Simulation summary

Calculations on In2GeTe3 (space group No. 71) with r2SCAN+rVV10 yield an enthalpy of formation of -0.25 eV/atom.